Simulation summary

1. rhombohedral Ba2ZnTeO6 (space group R-3m, No. 166), (10-11) surface, half a layer of Te termination above ZnO2: r²SCAN shift of the outer Te atoms toward the vacuum, relative to the slab midplane 0.46 Å
2. cubic Cd3ZnSe4 (space group P-43m, No. 215), Zn monovacancy: HSE (remark: further charges may be stable) (0/+2) CTL above the VBM 0.52 eV, (0/+2) CTL below the CBM 1.18 eV, (-2/0) CTL above the VBM 0.68 eV, (-2/0) CTL below the CBM 1.02 eV
3. rhombohedral Bi2Te3 (space group R-3m, No. 166), Te self-interstitial: r2SCAN+rVV10 with HSE06 band edges (0/+1) CTL above the VBM 0.23 eV, (0/+1) CTL below the CBM 0.62 eV
4. hexagonal BaSi4O9 (space group P-6c2, No. 188), substitutional P impurity at the Si site, 6k site at (0.45, 0.03, 0.25): DD-RSH-CAM (-1/+1) CTL above the VBM 6.67 eV, (-1/+1) CTL below the CBM 1.83 eV